Calculated properties

Q: What does HSE06 on r2SCAN geometries give for a Ga atom (bonded to 4 O; 2.76 Å from the defect) at an O vacancy holding one H (charge -1; as H on metal; the missing O was bonded to 3 Ga; nearest metals Ga at 1.7 Å, Ga at 1.9 Å, Ga at 2.3 Å, Ga at 3.4 Å and Ga at 3.6 Å) in Ga2O3 in the amorphous state (remark: such values missed their lab check; a learned potential made the glass; metals trap two of the electrons, and in HSE06 such forms are almost never as stable as charge +1)?
A: The ⁷¹Ga NMR quadrupolar coupling parameter C_Q is 21.5 MHz.

Q: What does HSE06 on r2SCAN geometries give for a Ga atom (bonded to 4 O; 3.55 Å from the defect) at an O vacancy holding two H (charge +2; as one H on metal and a hydroxyl; the missing O was bonded to 2 In, 1 Ga and 1 Zn; nearest metals In at 2.0 Å, Zn at 2.1 Å, Ga at 2.3 Å, In at 2.8 Å and Zn at 3.2 Å) in amorphous InGaZnO4 (remark: such values missed their lab check; a learned potential made the glass; the sign means little, as η is near 1)?
A: The ⁷¹Ga NMR quadrupolar coupling parameter C_Q is 26.0 MHz.

Q: What does LAK on r2SCAN geometries give for a Ga atom (bonded to 4 O; 3.71 Å from the defect) at interstitial H (charge -1; as H on metal; nearest metals In at 1.7 Å, Ga at 2.5 Å, Ga at 2.6 Å, Ga at 3.3 Å and Ga at 3.3 Å) in In-Ga-Zn oxide (amorphous, 2:2:1 metal atomic ratio) (remark: such values missed their lab check; a learned potential made the glass; the structure isn't a minimum in HSE06; usually not the lowest form at this charge)?
A: The ⁷¹Ga NMR quadrupolar coupling parameter C_Q is -21.2 MHz.

Q: What does HSE06 on r2SCAN geometries give for a Ga atom (bonded to 4 O; 3.09 Å from the defect) at interstitial H (charge -1; as H on metal; nearest metals Zn at 1.6 Å, In at 2.1 Å, Ga at 2.4 Å, Ga at 3.1 Å and Ga at 3.2 Å) in In-Ga-Zn oxide (amorphous, 1:3:2 metal atomic ratio) (remark: such values missed their lab check; a learned potential made the glass; usually not the lowest form at this charge; includes a lasting rearrangement of the glass)?
A: The ⁷¹Ga NMR quadrupolar coupling parameter C_Q is 13.0 MHz.

Task: estimate the HSE06 on r2SCAN geometries result for a Ga atom (bonded to 5 O; to 6 O without the defect; 2.48 Å from the defect) at an O vacancy (charge 0; the missing O was bonded to 1 In and 2 Ga; nearest metals In at 1.5 Å, Ga at 1.8 Å, Ga at 2.5 Å, Ga at 3.4 Å and Ga at 3.7 Å) in amorphous indium gallium oxide with an atomic In:Ga ratio of 1:5 (remark: such values missed their lab check; a learned potential made the glass).
Answer: ⁷¹Ga NMR quadrupolar coupling parameter C_Q 21.8 MHz

Q: What does HSE06 on r2SCAN geometries give for a Ga atom (bonded to 4 O; 3.97 Å from the defect) at an O vacancy holding one H (charge -1; as H on metal; the missing O was bonded to 4 Zn; nearest metals Zn at 1.8 Å, Zn at 1.8 Å, Zn at 2.2 Å, Zn at 2.7 Å and Zn at 3.3 Å) in amorphous gallium zinc oxide with an atomic Ga:Zn ratio of 1:5 (remark: such values missed their lab check; a learned potential made the glass; metals trap two of the electrons, and in HSE06 such forms are almost never as stable as charge +1)?
A: The ⁷¹Ga NMR quadrupolar coupling parameter C_Q is -17.9 MHz.